Simulation summary

At the GGA-PBEsol level, SrZrAs₂O₈ (#12) shows a mean electronic dielectric constant ε∞ of 3.367 and a direction-averaged n(0) of 1.835.
According to GGA-PBEsol, In₂SnTeO₈ (#65) (under 4 GPa) (remark: without LO-TO splitting) has a highest optical phonon frequency at Γ of 754 cm-1.
According to GGA-PBEsol, V2PdCu (P4/mmm) (on the lattice of V2NiCu) has an electrical resistivity at 300 K of 18 μΩ·cm.
At the HSE level, CaNi₂Si₂N (#139) shows a second-order elastic constant C33 of 307.3 GPa, a second-order elastic constant C44 of 69.48 GPa, a VRH Poisson's ratio of 0.337, a longitudinal wave velocity of the polycrystalline aggregate of 6.719 km s⁻¹, a transverse wave speed cT in a polycrystalline solid of 3.332 km s⁻¹ and a ΘD (elastic) of 467.3 K.
According to GGA-PBEsol, yttrium nickel silicide (YNiSi₂) (#166) has a formation enthalpy of -0.9 eV atom⁻¹.
At the r²SCAN level, scandium bismuth oxide (ScBiO₄) (#13) shows an a of 4.904 Å, a unit-cell parameter b of 5.804 Å, a cell parameter along the c axis of 5.323 Å, a crystallographic density Dx of 6.972 g/cm³, a nearest-neighbor distance averaged over all atoms of 2.078 Å and a conventional unit-cell parameter β of 91.30 °.
At the rSCAN level, lanthanum yttrium scandium antimonide (La₃YSc₄Sb₄) (#107) shows a calculated band-gap energy of 0.0 eV.
According to GGA-PBEsol, intermetallic MgZrIrCu (#216) has a formation enthalpy of -0.4 eV atom⁻¹.